Calculations on rhombohedral Kr (R-3m) with MVS yield an onset energy of strong light absorption (abs. coeff. 10/μm) of 9.643 eV, a R(589 nm) of 2.137 %, an index of refraction n for 589 nm light of 1.342, an extinction coefficient at 589 nm of 0.000, an index of refraction n for 193 nm light of 1.412 and an extinction coefficient at 193 nm of 0.000. Experiment gives Kr (solid, Fm-3m) a refractive index of 1.367 (at 589 nm, 67 K).

Calculations on tetragonal CuPdV$_{2}$ (P4/mmm) with DFT (r2SCAN) yield an E$_{form}$ of -0.05 eV atom⁻¹.